Computed values

Crystal & Space group & Case & Method & Remark & Result \\
\hline
gaseous Cr(CO)4(NCMe) & - & name: (acetonitrile)tetracarbonylchromium & binary-encounter-Bethe (BEB) theory on Hartree-Fock orbitals with an ωB97M-V threshold & not checked against measurements; its ionization threshold is unsure & rate coefficient for ionization by electron impact (Maxwell–Boltzmann distribution, k_BT_e = 2 eV) 1.1e-15 m³/s; rate coefficient for ionization by electron impact (Maxwell–Boltzmann distribution, k_BT_e = 3 eV) 5.5e-15 m³/s; rate coefficient for ionization by electron impact (Maxwell–Boltzmann distribution, k_BT_e = 5 eV) 2.6e-14 m³/s; rate coefficient for ionization by electron impact (Maxwell–Boltzmann distribution, k_BT_e = 10 eV) 1.3e-13 m³/s \\
the gas-phase dissociative ionization e⁻ + Mn(CF3)(CO)4 → Mn(CO)4⁺ + CF3 + 2 e⁻ & - & - & B2GP-PLYP-D3(BJ)//ωB97X-D3(BJ) & not checked against measurements; a ground state's spin is unsure & thermodynamic threshold (T = 0 K) 10.66 eV \\
silicon nitride wet-etch step in which aqueous HF with HCl breaks the Si-N bond of the model cluster Si(NH$_{2}$)(OH)$_{2}$-NH$_{2}$ & - & 3 further explicit waters, etchant at 1 mol/L, its parts already together, associative path & LC-ωPBE-D3(BJ)/SMD//B3LYP-D4 & this method missed its lab check & G$_{rel}$ of the 3rd intermediate (adduct, T = 25 °C, zero at isolated reactants) -112.1 kJ mol⁻¹; ΔG$_{TS4}$ relative to the sum of the isolated reactants (Si-N scission, T = 25 °C) -66.8 kJ mol⁻¹; G(product complex) − G(separated reactants) at 25 °C -152.7 kJ mol⁻¹ \\
Ga on In's site beside a vacancy of Se in free-standing monolayer InSe & - & - & r2SCAN+rVV10 & such values missed their lab check & trap level E$_{t}$ − E$_{v}$ (0/−1) 1.91 eV; trap depth E$_{c}$ − E$_{t}$ (0/−1) 0.16 eV; (0/-1) charge transition level relative to the vacuum level -4.36 eV; trap level E$_{t}$ − E$_{v}$ (−1/−2) 2.63 eV; trap depth E$_{c}$ − E$_{t}$ (−1/−2) -0.55 eV; (-1/-2) charge transition level relative to the vacuum level -3.64 eV \\
Si(100)-(2×1):H,NH$_{2}$ with one of each on every dimer and all NH$_{2}$ along the same edge of the row & - & surface Si atom (bonded to N and 2 Si, and to O of the adsorbate; 1.6 Å below the adsorbate-free surface's top heavy atom) beside reacted N2O (split into N2 (with no bond to the surface) and O (on Si)), coverage 0.85 per nm² & r2SCAN+rVV10 & other products may be lower & bonded Si–N distance 1.71 Å; d(Si–Si) 2.35 Å; bond length between surface Si and adsorbate O 1.66 Å \\
galena (PbS) & Fm$\bar{3}$m & C$_{S}$ & r2SCAN+rVV10 & - & Bader charge on C for defect charge state q = +2 -0.69 e; Bader charge on C for defect charge state q = -2 -1.40 e \\
reconstructed, unterminated β-Si$_{3}$N$_{4}$(0001) slab & - & one impact of a neutral 35 eV Ar atom, incident along the normal, aimed at a point 0.1 Å from the highest atom, which is N, on a line that passes 0.10 Å from N at the top and 1.47 Å from Si 0.6 Å below the top, slab at 0 K, at the moment of the greatest force on the projectile & RPBE on r2SCAN geometries & not checked against measurements; one trajectory, not a mean & potential energy referenced to the undisturbed surface and a distant projectile 10.26 eV \\
baddeleyite (ZrO$_{2}$) & - & Sr$_{Zr}$–F$_{i}$ complex, charge -3 & DFT-r2SCAN & - & O Bader charge (one atom, 3.0 Å from the defect center) -1.36 e; O Bader charge (one atom, 3.2 Å from the defect center) -1.36 e; Zr Bader charge (one atom, 3.2 Å from the defect center) 2.66 e; mean QTAIM charge q(O) of 2 atoms 3.4 Å from the centre of the defect -1.33 e; O Bader charge (one atom, 3.6 Å from the defect center) -1.35 e; O Bader charge (one atom, 3.7 Å from the defect center) -1.36 e \\
interstitial B at the coincidence interface of Al3Sc(111) with Si-terminated 3C-SiC(111) & - & one solute atom per 1.16 nm², matched at 4:13 surface cells, rotated by 13.9°, SiC strained by 4.1% and 4.1% & DFT-r2SCAN & not checked against measurements; an idealized interface, with no sites tried inside the SiC; the conductor would break within itself first; includes a transfer of charge that parted faces wouldn't have & interstitial-solute segregation energy to the SiC fracture surface from bulk Al$_{3}$Sc (negative for favorable segregation) -2.00 eV \\
ferroelectric orthorhombic HfO$_{2}$ & - & Si$_{Hf}$–Sr$_{Hf}$ complex, charge -2, C1 symmetry, local vibrational mode: the highest of 3 & RPBE at r2SCAN's lattice & its lab check passed, but had no case like this & harmonic vibrational frequency 851 cm-1 \\
bare rutile GeO2(110) & - & etch step *GeF3 + HF(g) → *GeF3-F + H (on 1 O) (HF splitting its H-F bond; once the site has reacted with 3 HF), 1.07 nm² cell & HSE06-D3(BJ)//r2SCAN+rVV10 & not checked against measurements; sensitive to the slab's thickness & E$_{ads}$ of the reactant (negative if bound) -0.47 eV; reaction energy from separated reactants to product -1.12 eV \\
the aqueous conversion of [Ce(C2H3O3)(H2O)7]²⁺ (dodecahedral, doublet, ligand bound by 1 carboxyl O, protonated at alcohol O) to [Ce(C2H3O3)(H2O)6]²⁺ (dodecahedral, doublet, ligand bound by 1 alcohol OH and 1 carboxyl O, protonated at coordinated alcohol O) & - & balanced by liquid water; ligand, in any protonation state: glycolate & ωB97M-V/SMD//B3LYP-D4 with 12 explicit outer waters and a learned potential's vibrations & not checked against measurements; unsure by about 10 kJ/mol & standard Gibbs energy change at 25 °C 17.0 kJ mol⁻¹ \\
gaseous CrO2(OH)2 & - & name: dihydroxodioxochromium & G0W0@ωB97X-D3(BJ)//ωB97X-D3(BJ) & not checked against measurements & BE of occupied level 1 (levels counted from the highest, degeneracies grouped) 12.0 eV; BE of occupied level 2 (levels counted from the highest, degeneracies grouped) 13.0 eV; BE of occupied level 3 (levels counted from the highest, degeneracies grouped) 13.2 eV; BE of occupied level 4 (levels counted from the highest, degeneracies grouped) 14.4 eV; BE of occupied level 5 (levels counted from the highest, degeneracies grouped) 14.8 eV; BE of occupied level 6 (levels counted from the highest, degeneracies grouped) 15.3 eV \\
one Ru adatom on strained Au(111) (ε$_{xx}$ = ε$_{yy}$ = +3%) & - & - & transition-state theory on RPBE with r2SCAN+rVV10's prefactor & not checked against measurements; the adatom is metastable, as it's lower once it enters or rearranges the surface; probably depends on the cell's size; the prefactor is assumed, and may be tenfold off; only a scale, as the barrier is under 3 kT & site-exchange rate per path with a top-layer atom, 100 °C 1.8e+11 s⁻¹; site-exchange rate per path with a top-layer atom, 250 °C 3.9e+11 s⁻¹; site-exchange rate per path with a top-layer atom, 400 °C 6e+11 s⁻¹ \\
amorphous In-Ga oxide (In:Ga = 2:1) & - & In atom (bonded to 6 O; 3.91 Å from the defect) at interstitial H (charge +1; as a hydroxyl; nearest metals In at 2.5 Å, In at 2.6 Å, Ga at 2.6 Å, In at 3.0 Å and In at 3.3 Å) & DFT-r2SCAN & such values missed their lab check, which had only other elements; a learned potential made the glass & ¹¹⁵In C_Q 388 MHz; asymmetry parameter of the nuclear quadrupole interaction 0.71 \\
reaction IrCp(CO)2* → Ir(cyclo[CCHCHCHCH])(CO)2* + H* on Ir(111) precovered with 5.6 NH per nm² & - & 1.61 nm² cell & harmonic transition-state theory on r2SCAN+rVV10//rev-vdW-DF2 & the same calculation in rev-vdW-DF2 missed its lab check on clean surfaces' barriers; the layer rearranges into a lower form than its reference; the layer has a lower arrangement that the search missed; counts from the reactant's rearranged layer; the top may be too high, as its layer is in a higher form than the reactant's; the search may have missed a lower arrangement of the layer; may be too fast, as any rise to the separated fragments isn't counted & log₁₀ of the forward rate constant k$_{f}$ (s⁻¹) at 200 °C -1.3; log₁₀ of the forward rate constant k$_{f}$ (s⁻¹) at 300 °C 1.1; log₁₀ of the forward rate constant k$_{f}$ (s⁻¹) at 400 °C 2.9 \\